Calculated properties

PBE0 predicts that TiSi3O8 (C2/m) has a calculated band gap of 4.4 eV.
r²SCAN gives MoWO6 (Amm2) (+1.6% biaxial strain in the (001) plane) a calculated band gap of 1.5 eV.
LDA (VWN) predicts that YVO2Se2 (P-4m2) has a calculated band gap of 0.0 eV.
HSE06@PBE predicts that AlB5N6 (R3, no. 146) (pressure: 2 GPa) has a calculated band gap of 6.6 eV.
HSEsol gives Ge2SiC (P-6m2, no. 187) (pressure: 0.5 GPa) a calculated band gap of 0.0 eV.
SCAN predicts that Mo2SSe3 (P-6m2) has a calculated band gap of 0.5 eV.
HSE06@PBE predicts that a sheet of InGaS2 (on the lattice of InGaSe2) has a calculated band gap of 1.7 eV.
HSE06@PBE gives LiC (Immm) (+1% biaxial strain in the (001) plane) a calculated band gap of 4.7 eV.
PBEsol predicts that Ag6TeSe5 (P3m1, no. 156) (under uniaxial strain of -1.5% in the [0001] direction) has a calculated band gap of 0.0 eV.
LDA gives AuTe2Cl (Cmcm, no. 63) (pressure: 1.5 GPa) a calculated band gap of 0.0 eV.
HSE06@PBE gives InAlSbAs (Pmm2) a calculated band gap of 0.8 eV.
HSE06@PBE gives ordered LiTa0.5Nb0.5O3 (R3, no. 146) a calculated band gap of 6.0 eV.